DFT results

r²SCAN+U predicts that SrSnVF6 in No. 163 has a local magnetic moment on V of 2.28 μ_B.
r²SCAN predicts that CmSiO4 in I41/amd has a Cm local moment m_Cm of 6.04 μ_B and a local magnetic moment on O of -0.12 μ_B.
r²SCAN+U predicts that Na3Y2CrO6 in No. 12 has a local magnetic moment on Cr of 2.52 μ_B.
r²SCAN predicts that La2YGe2 in No. 127 has a local magnetic moment on La of 0.06 μ_B and a local magnetic moment on Y of 0.19 μ_B.
r²SCAN predicts that La4Sn2O in No. 139 has a local magnetic moment on Sn of -0.05 μ_B.
r²SCAN+rVV10 predicts that Cs2Lu7CCl18 in No. 148 has a local magnetic moment on C of -0.04 μ_B.
r²SCAN predicts that Ce6Mg23P in No. 225 has a local magnetic moment on Ce of 1.06 μ_B and a local magnetic moment on P of -0.04 μ_B.
r²SCAN predicts that Rb4NaCd3F12 in No. 229 has a local magnetic moment on Cd of 0.08 μ_B.
r²SCAN gives Rh2FeSi in No. 139 a local magnetic moment on Rh of 0.43 μ_B and a local magnetic moment on Fe of 3.30 μ_B.
r²SCAN gives NbCo2Pt in P4/mmm a local magnetic moment on Nb of -0.35 μ_B and a local magnetic moment on Co of 0.83 μ_B.
r²SCAN gives CaLa3Sn2 in No. 72 a local magnetic moment on Ca of 0.19 μ_B and a local magnetic moment on Sn of -0.04 μ_B.
r²SCAN+U gives Ba2CoIr3O12 in No. 12 a local magnetic moment on Co of -1.12 μ_B.
r²SCAN+U predicts that Mn3O5F in No. 12 has a local magnetic moment on F of 0.04 μ_B.
r²SCAN+rVV10 gives SrNiSb in No. 194 a local magnetic moment on Ni of 0.23 μ_B.
r²SCAN+U predicts that CuMnWO6 in No. 102 has a local magnetic moment on Cu of -0.74 μ_B, a local magnetic moment on Mn of 2.71 μ_B and a local magnetic moment on W of 0.07 μ_B.
r²SCAN+U gives K2TlMoF6 in No. 14 a local magnetic moment on Mo of 1.76 μ_B.
r²SCAN gives Mn3CoRh12 in No. 123 a local magnetic moment on Co of 2.23 μ_B.
r²SCAN+U predicts that NaPu2F8 in No. 2 has a local magnetic moment on Pu of 4.02 μ_B.
r²SCAN predicts that inverse Heusler Mn2NiIn has a local magnetic moment on Ni of 0.08 μ_B.
r²SCAN predicts that YZrCo4 in F-43m has a local magnetic moment on Y of -0.27 μ_B, a local magnetic moment on Zr of -0.51 μ_B and a local magnetic moment on Co of 1.36 μ_B.
r²SCAN predicts that NiPd14Sb in No. 38 has a local magnetic moment on Ni of 1.07 μ_B.
r²SCAN+U predicts that CoPuO4(OH)2 in No. 2 has a local magnetic moment on Co of 2.95 μ_B and a local magnetic moment on Pu of 1.16 μ_B.
r²SCAN gives CeGeOSe2 in No. 11 a local magnetic moment on Ce of 0.49 μ_B and a local magnetic moment on O of -0.03 μ_B.
r²SCAN predicts that MnFe6P4 in No. 187 has a local magnetic moment on Mn of 3.68 μ_B.